Calculated properties

We ran rev-vdW-DF2 on B(ads) on the Mo (110) facet (B at 1.8 at./nm², strongest binding site) and found that its largest displacement of a host atom is 0.13 Å and its strain energy of the host lattice is 0.21 eV.
When atomic H on the Rh(111) surface (the most weakly bound atom of an adsorbed layer of 10.6 H atoms/nm² (6 per cell), with the others left on the surface, most stable site) is calculated with rev-vdW-DF2, the largest displacement of a host atom (in the cell, from all its H atoms together) is 0.04 Å and the strain energy of the host lattice (in the cell, from all its H atoms together) is 0.06 eV.
We ran rev-vdW-DF2 on fluorine interstitial in the subsurface region of C54-TiSi2(111) (Si-terminated) (axes a < b < c, the most weakly bound atom of an adsorbed layer of 10.3 F atoms/nm² (7 per cell), with the others left on the surface, most stable site 2.15 to 4.3 Å deep) (remark: the clean surface is partly reconstructed; the layer reconstructs the surface, and other reconstructions may be lower; metastable, as a structure with a displaced host atom lies lower) and found that its largest displacement of a host atom (in the cell, from all its F atoms together) is 1.83 Å and its strain energy of the host lattice (in the cell, from all its F atoms together) is 4.56 eV.
When C(ads) on the Ru (0001) facet (C at 1.7 at./nm², strongest binding site) is calculated with rev-vdW-DF2, the largest displacement of a host atom is 0.10 Å and the strain energy of the host lattice is 0.23 eV.
When Ir(111) with subsurface interstitial P (P coverage of 1.7 atoms/nm², most favorable site 2.15 to 4.3 Å beneath the surface) is calculated with rev-vdW-DF2 (remark: a host atom moved far off its site), the largest displacement of a host atom is 1.45 Å and the strain energy of the host lattice is 4.28 eV.
We ran rev-vdW-DF2 on interstitial C in the subsurface of Si-terminated tetragonal WSi2(112) (C areal density 1.2 nm⁻², energetically preferred site in the top 2.15 Å of the solid) and found that its largest displacement of a host atom is 0.93 Å and its strain energy of the host lattice is 1.91 eV.
We ran rev-vdW-DF2 on the transition state for diffusion of H into the Si-terminated tetragonal MoSi2(112) surface (H areal density 1.2 nm⁻², path endpoints: lowest-energy sites on the surface and up to 2.15 Å below it) and found that its largest displacement of a host atom is 0.39 Å and its strain energy of the host lattice is 0.58 eV.
We ran rev-vdW-DF2 on subsurface interstitial O under the Cu(110) surface (1.8 O atoms/nm², most stable site up to 2.15 Å deep) and found that its largest displacement of a host atom is 0.41 Å and its strain energy of the host lattice is 0.78 eV.
We ran rev-vdW-DF2 on subsurface interstitial F under the Al-terminated θ-CuAl2(001) surface (the most weakly bound atom of an adsorbed layer of 9.6 F atoms/nm² (7 per cell), with the others left on the surface, most stable site up to 2.15 Å deep) (remark: the layer reconstructs the surface, and other reconstructions may be lower; a whole plane shifted sideways, so it may depend on the slab's size; metastable, as a structure with a displaced host atom lies lower) and found that its largest displacement of a host atom (in the cell, from all its F atoms together) is 2.50 Å and its strain energy of the host lattice (in the cell, from all its F atoms together) is 3.46 eV.